Simulation summary

## alpha-quartz SiO2 in P3221, interstitial F next to interstitial H, in its lowest form at each charge
HSE results
remark: the pair may not be bound; not checked against measurements
lowest principal value of the elastic dipole tensor for q = -2, EF = E_VBM (positive = expansive): 0.5 eV
intermediate principal value of the force dipole tensor (elastic dipole, positive for dilation of the crystal) in the -2 charge state, EF at the valence band top: 2.0 eV
elastic dipole tensor, max. principal value (q = -2, EF at VBM, > 0 for expansion): 12.2 eV

## InGaZnO4 in P2/m, Li_Zn-Zn_Ga, cations ordered, energetically most favourable configuration at each charge
HSE results
remark: the supercell may bias an open shell's anisotropy; not checked against measurements
lowest principal value of the elastic dipole tensor for q = +1, EF = E_VBM (positive = expansive): 4.4 eV
intermediate principal value of the force dipole tensor (elastic dipole, positive for dilation of the crystal) in the +1 charge state, EF at the valence band top: 4.9 eV
elastic dipole tensor, max. principal value (q = +1, EF at VBM, > 0 for expansion): 8.9 eV

## bromellite (BeO), V_O-H_i, minimum-energy configuration at every charge state
DD-r2SCAN results
remark: not checked against measurements
lowest principal value of the elastic dipole tensor for q = -1, EF = E_VBM (positive = expansive): 2.7 eV
intermediate principal value of the force dipole tensor (elastic dipole, positive for dilation of the crystal) in the -1 charge state, EF at the valence band top: 5.1 eV
elastic dipole tensor, max. principal value (q = -1, EF at VBM, > 0 for expansion): 8.2 eV

## beta-Ga2O3 in C2/m, Mg_Ga-V_O, minimum-energy configuration at every charge state
r²SCAN results
remark: not checked against measurements
lowest principal value of the elastic dipole tensor for q = +1, EF = E_VBM (positive = expansive): 4.4 eV
intermediate principal value of the force dipole tensor (elastic dipole, positive for dilation of the crystal) in the +1 charge state, EF at the valence band top: 8.7 eV
elastic dipole tensor, max. principal value (q = +1, EF at VBM, > 0 for expansion): 11.2 eV

## HfSiO4 in I41/amd, Sb on Hf's site, in its lowest form at each charge
HSE results
remark: not checked against measurements
lowest principal value of the elastic dipole tensor for q = +1, EF = E_VBM (positive = expansive): -7.5 eV
intermediate principal value of the force dipole tensor (elastic dipole, positive for dilation of the crystal) in the +1 charge state, EF at the valence band top: -7.5 eV
elastic dipole tensor, max. principal value (q = +1, EF at VBM, > 0 for expansion): -4.1 eV

## cubic Y2O3 in Ia-3, N_O-V_Y, minimum-energy configuration at every charge state
HSE results
remark: the supercell may bias an open shell's anisotropy; not checked against measurements
lowest eigenvalue of the elastic dipole tensor in charge state 0 (positive for lattice expansion): -3.3 eV
second-largest principal component of the elastic dipole tensor for charge state 0 (positive if the defect expands the lattice): 7.8 eV
highest principal component of the elastic dipole tensor, P_max (charge state 0, positive for expansion of the host): 8.9 eV

## ordered Hf0.5Zr0.5O2 in Pc, point defect Cr_Hf, chemically ordered alloy, most stable configuration at every charge state
r²SCAN results
remark: the supercell may bias an open shell's anisotropy; not checked against measurements
lowest eigenvalue of the elastic dipole tensor in charge state 0 (positive for lattice expansion): -7.6 eV
second-largest principal component of the elastic dipole tensor for charge state 0 (positive if the defect expands the lattice): -6.1 eV
highest principal component of the elastic dipole tensor, P_max (charge state 0, positive for expansion of the host): 2.6 eV

## θ-TaN in P-6m2, point defect Si_Ta
RPBE results
remark: a doubtful electronic state; not checked against measurements
P_min, lowest principal value of the elastic dipole tensor Pij (P > 0 for expansion): -5.6 eV
P2, elastic dipole tensor eigenvalue with P1 ≤ P2 ≤ P3 (positive for expansion): -5.6 eV
elastic dipole tensor, max. principal value (> 0 for expansion): 4.8 eV